First-principles data

- MgZnSi2As4 (I-4): r2SCAN meta-GGA formation enthalpy -0.34 eV/atom
- Al3SiCN3 (P3m1): r2SCAN meta-GGA bulk modulus B0 213 GPa
- Nb2SiC (P6_3/mmc), spin-orbit: if heavy: phonons alone in r²SCAN, at 300 K electron-phonon resistivity ρe-ph at T = 300 K 18.67 μΩ cm, r2SCAN electron mean free path at 300 K, including any spin-orbit correction 9.1 nm
- CoAl(BO3)2 (P2/c), temperature: 300, grain: 20: Boltzmann equation in r²SCAN BTE-calculated mean phonon thermal conductivity κph at 300 K using the r²SCAN functional 42.96 W/(m·K), lattice thermal conductivity along the least conductive direction at 300 K (BTE, r2SCAN) 39.04 W/(m·K), max/min LTC anisotropy at 300 K (DFT-r2SCAN + BTE) 1.19, average frequency-normalised phonon linewidth at 300 K (Boltzmann transport, r2SCAN) 0.49 %, fraction of the phonon thermal conductivity carried by interband tunneling at 300 K (r2SCAN BTE) 1.11 %, direction-averaged κL (r2SCAN, 300 K, 20 nm grains) 12.2 W/(m·K)